Simulation summary

We ran HSE on a phosphorus-site vacancy in In₂AsP in I4̄2d, tetragonal and found that its transition level (+/3+) above Ev is 0.09 eV, its transition level (+/3+) below Ec is 0.82 eV, its transition level (-/+) above Ev is 0.80 eV and its transition level (-/+) below Ec is 0.11 eV.

We ran r²SCAN+rVV10 shifted to the HSE06 gap on RuCdCsBr₆ in C2, monoclinic and found that its direct absorption edge (α = 10 μm⁻¹) is 3.59 eV.

We ran r²SCAN on AuAgPdSc in I4̄m2, tetragonal and found that its Au NQCC (absolute value) is 37.8 MHz and its highest ν_NQR(Au) is 18.9 MHz.

When silicon at the oxygen position in In₀.₁₄₂₉Ga₀.₁₄₂₉Zn₀.₁₄₂₉O₀.₅₇₁₄ glass (arithmetic mean over sites) is calculated with HSE (remark: this method failed its lab check; a learned potential made the glass; only 2 of 6 sites gave a value), the donor level (0/+) below Ec is -0.07 eV.

When Zn2Ga2O5 in R3m is calculated with r²SCAN + SOC, the Seebeck coefficient at zero doping and T = 900 K is -762 uV/K.

We ran r²SCAN on ZnMnLa₄ in C2/m, monoclinic and found that its Vzz at the Mn nucleus is 2.09 ×10²¹ V/m², its quadrupole asymmetry parameter for manganese is 0.30, its Mn NQCC (absolute value) is 16.7 MHz, its highest ν_NQR(Mn) is 4.92 MHz, its Vzz at the Zn nucleus is 1.96 ×10²¹ V/m² and its quadrupole asymmetry parameter for zinc is 0.34.

We ran r²SCAN on ZrRhIrCu in Pmmm and found that its Vzz at the Ir nucleus is -14.2 ×10²¹ V/m², its quadrupole asymmetry parameter for iridium is 0.53, its Ir NQCC (absolute value) is 281 MHz and its highest ν_NQR(Ir) is 147 MHz.

When InZnSr₄ in P4/mmm, tetragonal is calculated with r²SCAN, the Sr-4d N(EF) per eV per Sr atom is 0.50, the Zn-3d N(EF) per eV per Zn atom is 0.005, the In-5s N(EF) per eV per In atom is 0.046 and the In-5p N(EF) per eV per In atom is 0.48.

We ran r²SCAN+U on FeSeO₄F in C2/c, monoclinic and found that its u_rms(Fe) along a at 298 K is 0.075 Å, its root mean square displacement (RMSD) of Fe along the crystallographic b axis at 298 K is 0.095 Å, its r.m.s. amplitude of thermal vibration of Fe along the c-axis at T = 298 K is 0.071 Å, its u_rms(Se) along a at 298 K is 0.071 Å, its root mean square displacement (RMSD) of Se along the crystallographic b axis at 298 K is 0.081 Å and its r.m.s. amplitude of thermal vibration of Se along the c-axis at T = 298 K is 0.081 Å.

We ran r²SCAN+rVV10 on HgZnSe2 in Pnma and found that its Vzz at the Hg nucleus is 46.9 ×10²¹ V/m², its quadrupole asymmetry parameter for mercury is 0.12, its Hg NQCC (absolute value) is 439 MHz and its highest ν_NQR(Hg) is 220 MHz.

We ran r²SCAN + SOC on Co₃Fe in I4/mmm, tetragonal and found that its MAE/V is -0.23 MJ/m³ and its anisotropy energy E_ani is -0.016 meV per magnetic atom.

We ran HSE on Cu₇O₂₀Te₂S₂ in P1̄, triclinic and found that its calculated band gap is 0.4 eV.

We ran r²SCAN + SOC on MnNi2ZnN in P4/mmm and found that its μ_orb of Mn (spins ∥ c) is 0.010 μ_B and its μ_orb of Mn (spins ∥ a) is 0.001 μ_B.

When cubic strontium selenide (100) on cubic spinel zinc thioaluminate (100) is calculated with r²SCAN+rVV10 with HSE06 band edges (remark: this method missed its lab check), the valence band discontinuity ΔEv (positive if higher in SrSe) is 0.62 eV and the conduction band discontinuity ΔEc (positive if higher in SrSe) is 0.15 eV.

When MnMg₃N₃ in P6₃/mmc, hexagonal is calculated with r²SCAN + SOC, the MAE/V is -0.41 MJ/m³ and the anisotropy energy E_ani is -0.22 meV per magnetic atom.

We ran r²SCAN on shandite-type Pb₂Ni₃Se₂ and found that its magnetic Curie temperature is 15 K, its magnetic ordering temperature in the mean-field approximation is 19 K, its asymptotic Curie temperature is 19 K, its bandwidth of the spin-wave dispersion is 140 meV, its magnon stiffness constant D is 416 meV Å² and its exchange stiffness A is 0.40 pJ/m.